Computed values

amorphous Ge38In5Se57 was studied in r²SCAN with HSE06's shift (remark: a learned potential made the glass), where its RI at 1550 nm equals 3.035.
a-Ge–Sb–Te (5 at.% Ge, 60 at.% Sb and 35 at.% Te) was studied in r²SCAN with HSE06's shift (remark: a learned potential made the glass), where its RI at 1550 nm equals 5.895.
Within r²SCAN with HSE06's shift, a-Ge–Sb–Se–S (39 at.% Ge, 12 at.% Sb, 27 at.% Se and 22 at.% S) (remark: a learned potential made the glass) is found to have a RI at 1550 nm of 3.506.
Within r²SCAN with HSE06's shift, a-Ge–Te–Se (5 at.% Ge, 20 at.% Te and 75 at.% Se) (remark: a learned potential made the glass) is found to have a RI at 1550 nm of 3.096.
Within r²SCAN with HSE06's shift, a-In–Ge–Sb–Se (6 at.% In, 23 at.% Ge, 22 at.% Sb and 49 at.% Se) (remark: a learned potential made the glass) is found to have a RI at 1550 nm of 3.897.
Within r²SCAN with HSE06's shift, a-Ge–As–S (44 at.% Ge, 25 at.% As and 31 at.% S) (remark: a learned potential made the glass) is found to have a RI at 1550 nm of 3.973.
a-Ge–Si–Te (38 at.% Ge, 27 at.% Si and 35 at.% Te) was studied in r²SCAN with HSE06's shift (remark: a learned potential made the glass), where its RI at 1550 nm equals 4.211.
a-Ge–Sb–Te–Se (20 at.% Ge, 15 at.% Sb, 37 at.% Te and 28 at.% Se) was studied in r²SCAN with HSE06's shift (remark: a learned potential made the glass), where its RI at 1550 nm equals 3.705.
a-Ge–Si–Te (13 at.% Ge, 32 at.% Si and 55 at.% Te) was studied in r²SCAN with HSE06's shift (remark: a learned potential made the glass), where its RI at 1550 nm equals 3.425.
amorphous Sn14Se74S12 was studied in r²SCAN with HSE06's shift (remark: a learned potential made the glass), where its RI at 1550 nm equals 2.595.
Within r²SCAN with HSE06's shift, a-Sb–Se (47 at.% Sb and 53 at.% Se) (remark: a learned potential made the glass) is found to have a RI at 1550 nm of 3.583.
a-As–Te (48 at.% As and 52 at.% Te) was studied in r²SCAN with HSE06's shift (remark: a learned potential made the glass), where its RI at 1550 nm equals 4.570.